reaction C2H4* → 2 CH2* on N-terminated ε-TaN(10-11) | optB88-vdW//rev-vdW-DF2 (remark: not checked against measurements) | surface reaction energy ΔE, each adsorbate in its own cell: -0.26 eV
cyclo[C(CH2CH3)(SiCl2)CHCHCHCH]* decomposition to adsorbed ethylcyclopentadienyl and SiCl2* over Ni/Si-terminated NiSi(111) | optB88-vdW//rev-vdW-DF2 (remark: not checked against measurements) | surface reaction energy ΔE, each adsorbate in its own cell: -0.57 eV
organosilicate glass (SiCOH) with one methyl group to each Si (modelled as Si22C22O33H66), reaction Si-O + HCl → Si-Cl + H-O of one molecule with one Si-O bond, mean over 3 typical bonds | r²SCAN+rVV10 (remark: this method missed its lab check on reaction energies; the glass is a bond-switching model) | energy change on reaction, starting from the free gas and the gas-free glass (negative when favoured): 0.27 eV
a-HfO2 with an OH site density of 6.7 sites/nm², reaction O-H* + Ru(EtCp)2 → O-Ru(EtCp)* + EtCpH (Ru(EtCp)2 = bis(ethylcyclopentadienyl)ruthenium) at a full inhibitor layer of (dimethylamino)trimethylsilane (bound by SiMe3(NMe2) + H* → SiC3H9* + C2H7N; 2.5 per nm²), less one molecule per cell,, lateral cell area: 1.19 nm² | rev-vdW-DF2//r²SCAN+rVV10 (remark: not checked against measurements; one patch of a glass that a learned potential made) | reaction energy from the separated reactants to the adsorbed products: 1.00 eV | reaction energy from the separated reactants to the separated products: 1.44 eV
cyclo[C(CHCH3)CCCHCH]* -> cyclo[C(CHCH2)CCCHCH]* + H* on Si-terminated NiSi2(111) | r²SCAN+rVV10//rev-vdW-DF2 (remark: not checked against measurements) | surface reaction energy ΔE, each adsorbate in its own cell: 0.19 eV
decomposition of surface-bound CH3Br to surface-bound CH3 and bromine adatom on Mo(110) | rev-vdW-DF2 (remark: not checked against measurements) | surface reaction energy ΔE, each adsorbate in its own cell: -2.43 eV
glassy SiO2, reaction Si-O + NH3 → Si-NH2 + H-O of one molecule with one Si-O bond, a single typical 1.63 Å bond between the attacked Si (bound to 4 O) and the leaving O (bound to 2 Si, bond angle 126°) | rev-vdW-DF2 on r²SCAN+rVV10 geometries (remark: the same calculation in r2SCAN+rVV10 missed its lab check on reaction energies; a learned potential made the glass) | energy change on reaction, starting from the free gas and the gas-free glass (negative when favoured): 0.92 eV
CH3C(CH2)(O)C(CH)CH2* + O* → CH3C(CH)(O)C(CH)CH2* + OH* on Ru(10-11) | r²SCAN+rVV10//rev-vdW-DF2 (remark: not checked against measurements) | surface reaction energy ΔE, each adsorbate in its own cell: 0.56 eV
amorphous Si3N4 film surface with NH2 and NH site densities of 4.3 and 4.3 nm⁻², respectively, reaction N-H* + HfCp(NMe2)3 → N-Hf(C5H5)(NMe2)2* + HNMe2 (HfCp(NMe2)3 = (cyclopentadienyl)tris(dimethylamido)hafnium) at a full inhibitor layer of butylamine (bound by BuNH2 → C4H11N*; 1.7 per nm²), lateral cell area: 1.16 nm² | HSE06-D3(BJ)//r²SCAN+rVV10 (remark: not checked against measurements; a spectator ligand has slipped on or left its metal; its edge-sharing tetrahedra may be unusually reactive; one patch of a glass that a learned potential made; the slab has a lower form) | reaction energy from the separated reactants to the adsorbed products: -0.59 eV
bare W(110) slab, reaction Hf(NMe2)4 → Hf(NMe2)3* + NMe2* (Hf(NMe2)4 = tetrakis(dimethylamido)hafnium) at a full inhibitor layer of benzaldehyde (bound by benzaldehyde → C7H5O* + ½ H2; 2.0 per nm²), lateral cell area: 1.48 nm² | optB88-vdW//r²SCAN+rVV10 (remark: not checked against measurements; the inhibitors move aside, over an unknown barrier) | reaction energy from the separated reactants to the adsorbed products: -1.54 eV
the reaction Al(N(CH3)2)F* → Al(N(CH3)2)* + F* on Al-terminated RuAl(100) | RPBE//rev-vdW-DF2 (remark: this method puts whole depositions too far uphill) | surface reaction energy ΔE, each adsorbate in its own cell: 0.18 eV
the reaction Al(CH3)F* → Al(CH3)* + F* on Rh(111) | optB88-vdW//rev-vdW-DF2 (remark: this method puts whole depositions too far uphill) | surface reaction energy ΔE, each adsorbate in its own cell: 1.34 eV